- SiC (P63mc), Mo on Si's site at the C core of the basal 90° Shockley partial, 4H polytype, Burgers vector 1/3⟨1-100⟩, line along ⟨11-20⟩, glide plane (0001), core structure: glide set, with the single-period reconstruction, one defect per 12.3 Å of line: DFT-r2SCAN nearest-neighbour distance of Mo in the bulk, charge state 0 2.03 Å, Löwdin atomic charge on Mo in the bulk (q = 0) 0.96 e, Hirshfeld μ(Mo), bulk site, charge state 0 1.46 μB, relaxation volume in the bulk, charge state 0 7.7 Å³